hydroxylated monoclinic HfO2(001), with 7.6 bridging OH per nm², surface Hf atom (bonded to 6 O, and to N of the adsorbate; 1.0 Å below the adsorbate-free surface's top heavy atom) beside intact adsorbed HfCp(NMe2)3, coverage 0.95 per nm²
functional: HSE06 ΔSCF on r2SCAN+rVV10 geometries
remark: its lab check passed, but had no case like this; partly dissociated, with a bond stretched by over 18%; its calibration, in a metal, may not carry over; at best metastable, as a reacted form is lower; less sure for a transition metal in a compound
core-level Hf 4f7/2 binding energy (from the vacuum level of the adsorbate-free surface, calibrated to one measured line): 21.46 eV